- hydroxylated monoclinic HfO2(001), with 7.6 bridging OH per nm², then modified (OH replaced by Cl: 5.7 per nm²), recoil ejection of HfCl from the surface, kick along the outward normal to the group HfCl as a whole with ligands that it shared with its neighbours, which has 4 Hf-O, 1 Hf-Cl and 1 Cl-Hf bonds to the surface and whose Hf lies 2.52 Å below the highest atom, 1.06 nm² cell at 0 K, one trajectory after a recoil of 13.77 eV: r2SCAN molecular dynamics (remark: may be off, as the trajectory didn't conserve energy well) HfCl2O exit angle relative to the normal as it clears the surface 20 degrees, lateral center-of-mass kinetic energy of HfCl2O upon detachment from the surface 0.03 eV, kinetic energy of the HfCl2O group about its centre of mass as it comes free 0.37 eV, total kinetic energy of the slab atoms at the moment the HfCl2O comes clear 3.01 eV, maximum substrate atom displacement at the moment of HfCl2O escape 4.14 Å